{"compound": "Zr6P2N", "space_group": "C2/m", "method": "r²SCAN, for the best-conducting or the mean polarisation", "remark": "above a zero of ε1 at 1.29 eV that is too damped to count", "lowest plasmon energy for the most conductive or the average polarisation [eV]": 17.97}
{"compound": "Pt3Pr3Sb4", "space_group": "I-43d", "method": "r²SCAN, for the best-conducting or the mean polarisation", "remark": "above a zero of ε1 at 1.18 eV that is too damped to count", "lowest plasmon energy for the most conductive or the average polarisation [eV]": 14.07}
{"compound": "Nb3Ta6Te2S3", "space_group": "P21/m", "method": "r²SCAN+rVV10, for the best-conducting or the mean polarisation", "remark": "above a zero of ε1 at 0.68 eV that is too damped to count", "lowest plasmon energy for the most conductive or the average polarisation [eV]": 21.42}
{"compound": "alpha-Ta2C", "space_group": "P-3m1", "method": "r²SCAN, for the best-conducting or the mean polarisation", "remark": "above a zero of ε1 at 0.58 eV that is too damped to count", "lowest plasmon energy for the most conductive or the average polarisation [eV]": 22.66}
{"compound": "Hf2CN", "space_group": "R-3m", "method": "r²SCAN, for the best-conducting or the mean polarisation", "remark": "above a zero of ε1 at 2.31 eV that is too damped to count", "lowest plasmon energy for the most conductive or the average polarisation [eV]": 22.18}
{"compound": "Ir2Sc7S2", "space_group": "Imm2", "method": "r²SCAN, for the best-conducting or the mean polarisation", "remark": "above a zero of ε1 at 0.20 eV that is too damped to count", "lowest plasmon energy for the most conductive or the average polarisation [eV]": 10.65}
{"compound": "Nb2Se", "space_group": "C2/m", "method": "r²SCAN+rVV10, for the best-conducting or the mean polarisation", "remark": "above a zero of ε1 at 0.88 eV that is too damped to count", "lowest plasmon energy for the most conductive or the average polarisation [eV]": 21.44}
{"compound": "VTaC", "space_group": "P3m1", "method": "r²SCAN+rVV10, for the best-conducting or the mean polarisation", "remark": "above a zero of ε1 at 0.35 eV that is too damped to count", "lowest plasmon energy for the most conductive or the average polarisation [eV]": 11.88}
{"compound": "Ni2Zr2P3", "space_group": "C2/m", "method": "r²SCAN, for the best-conducting or the mean polarisation", "remark": "above a zero of ε1 at 0.49 eV that is too damped to count", "lowest plasmon energy for the most conductive or the average polarisation [eV]": 19.81}
{"compound": "Ga5Mn2", "space_group": "P4/mbm", "method": "r²SCAN, for the best-conducting or the mean polarisation", "remark": "above a zero of ε1 at 1.63 eV that is too damped to count", "lowest plasmon energy for the most conductive or the average polarisation [eV]": 15.40}
{"compound": "C11b CuHf2", "method": "r²SCAN, for the best-conducting or the mean polarisation", "remark": "above a zero of ε1 at 0.82 eV that is too damped to count", "lowest plasmon energy for the most conductive or the average polarisation [eV]": 15.79}
{"compound": "Tm2Co3Ga9", "space_group": "Cmcm", "method": "r²SCAN, for the best-conducting or the mean polarisation", "remark": "above a zero of ε1 at 0.90 eV that is too damped to count", "lowest plasmon energy for the most conductive or the average polarisation [eV]": 15.73}